Calculated properties

HSE06 gives the (010) surface of Tl2Te3 in C2/c (12.9 Å film) an ionization potential (IP) of 5.0 eV.
r2SCAN predicts that a Vac_Al (q = 0) center in ordered ZrIn₀.₅Al₀.₅ in P4/mmm (32 atoms per supercell) (remark: doubtful: the average over energy may be far from the value at the Fermi level itself, and can even change the other way) has a DOS near EF (about ±0.4 eV) of 0.678 states/eV per atom.
HSE06 predicts that a Vac_O (q = 0) center (site 1 of 6) in BaLaZnNbO₆ in P1 (40 atoms per supercell) has a theoretical maximum bandgap in the neighbourhood of the Fermi energy of 2.493 eV and a theoretical HOMO-LUMO gap of 2.493 eV.
LDA predicts that barium thioaluminate in P4/nbm (remark: doubtful: it includes the strain energy of another functional's geometry) has a heat of formation of -1.6 eV/atom.
rVV10 gives a Vac_O (q = 0) center in TaOCl₂Br in C2/m (30 atoms per supercell) (remark: doubtful: the moment doesn't fit the electron count, so bands are partly filled on this k-mesh) a total spin moment ms of the cell of 0.667 μB and a largest single-site spin moment (m_max) of 0.053 μB.
HSE03+SOC gives TaPt2 in I4/mmm a theoretical VBM–CBM gap of 0.0 eV.
r2SCAN+SOC gives a Mn_Fe center (4-fold site) in UFe₂P₂ in P4/nmm (25% Mn doping) (remark: doubtful: the average over energy may be far from the value at the Fermi level itself, and can even change the other way) a DOS near EF (about ±0.4 eV) of 0.910 states/eV per atom.
vdW-DF-C09 predicts that an Alᵢ (q = 0) center in SrMg₂Au₄Al in R-3m (pure-element reservoirs, 32-atom supercell) (remark: doubtful: it includes the strain energy of another functional's geometry) has a formation enthalpy of 0.4 eV.
HSE06 gives ZnPbF₆ in R-3 a theoretical lowest direct bandgap of 4.191 eV.
r2SCAN predicts that a Cᵢ (q = 0) center in SrCd₂Ge₂ in I4/mmm (25 atoms per supercell) has a DOS near EF (about ±0.4 eV) of 0.311 states/eV per atom.
PBEsol+DMFT gives AgCuO2 in P21/c a largest long-lived d-shell local moment in the paramagnetic state of 0.080 μB, a highest instantaneous on-site magnetic moment of the d electrons of 0.803 μB and a quasi-particle mass in units of the bare band mass of 1.097.
B3LYP gives a Mg_Se (q = 0) center (site 2 of 4) in Mg₃Cd₃Se₄Te₂ in P3m1 (48 atoms per supercell) a theoretical HOMO-LUMO gap of 0.027 eV and a largest single-site spin moment (m_max) of 0.051 μB.
MACE-MPA-0 (machine-learned potential) gives a Se_Ge center in GST124 in R3m (sublattice concentration 1/4) (remark: doubtful: it includes the strain energy of another functional's geometry) a ΔE_sub of 0.6 eV.
r2SCAN0 predicts that K₄Au₂PSb in Amm2 has a theoretical VBM–CBM gap of 2.3 eV.
SevenNet-l3i5 (machine-learned potential) gives Nb₅Mo₄Ru in P4/mmm (remark: without LO-TO splitting) a highest phonon wavenumber at q = 0 (without LO–TO splitting) of 209 cm^-1.
vdW-DF3-opt2 gives the (100) surface of TaMo3 in C2/m (7.9 Å film) an E_vac − EF of 4.3 eV.